| Formula | System | Functional | Remark | Minimum Ta-Ta interatomic distance in the cluster [angstrom] | Shortest adsorbate–O(surface) distance [angstrom] | Overall charge state of the cluster from Bader charge analysis [e] | sum of the Hirshfeld spin moments of the cluster atoms [Bohr magnetons] | Adhesion energy relative to the free cluster frozen in its supported geometry (positive = bound) [eV] |
|---|---|---|---|---|---|---|---|---|
| cluster of 6 Ta atoms on the clean rutile TiO$_2$(110) surface | most stable three-dimensional or standing geometry | r²SCAN+rVV10 | depends on the slab's thickness | 2.55 | 1.90 | 4.17 | 0.0 | 17.17 |